| compound | symmetry | case | functional | remark | defect formation enthalpy ΔHf [eV] |
|---|---|---|---|---|---|
| CaLa3Te4 | Cmmm | neutral Te vacancy (next to 2 Ca and 4 La), 32-atom cell, from the pure elements | r²SCAN+D4+SOC | doubtful: it includes the strain energy of another functional's geometry | 4.59 |
| AuAg2 | #141 | neutral silver-on-gold antisite, 24-atom cell, Ag-rich | LDA | doubtful: it includes the strain energy of another functional's geometry | 0.07 |
| InAlBSb3 | #44 | neutral aluminum-site vacancy, 30-atom cell, from the pure elements | PET-MAD-S 1.6 (machine-learned potential) | - | 1.96 |
| TaIrCoAl | #99 | neutral aluminum-site vacancy, 32-atom cell, from the pure elements | GGA-PBEsol | - | 3.73 |
| PtPd12Sn3 | #123 | neutral palladium-site vacancy (site 3 of 5), 32-atom cell, from the pure elements | r²SCAN+SOC | doubtful: it includes the strain energy of another functional's geometry | 1.06 |
| CaCu6Si2 | P4/mmm | neutral Ca-on-Si antisite, 36-atom cell, from the pure elements | HSE06 | doubtful: it includes the strain energy of another functional's geometry | 3.44 |
| AgCd2AlSe4 | #121 | neutral aluminum-site vacancy, 32-atom cell, from the pure elements | r²SCAN | - | 5.28 |
| Cr5B2Ge | #140 | neutral chromium-site vacancy (3-fold site), 32-atom cell, from the pure elements | r²SCAN | - | 1.13 |
| RbNaZnS2 | #15 | neutral sulfur-site vacancy, 30-atom cell, from the pure elements | r²SCAN+D3(BJ) | - | 4.06 |
| WTi2IrO8 | #35 | neutral oxygen-site vacancy (site 3 of 4), 24-atom cell, from the pure elements | HSE06 | doubtful: it includes the strain energy of another functional's geometry | 3.82 |
| ordered Mg0.25Zn0.75O | #139 | neutral magnesium-site vacancy, 40-atom cell, from the pure elements | GGA-PBEsol | - | 6.82 |
| ordered InP0.75Sb0.25 | #25 | neutral indium-on-antimony antisite, 32-atom cell, from the pure elements | r²SCAN+D3(BJ)-ATM | - | 1.52 |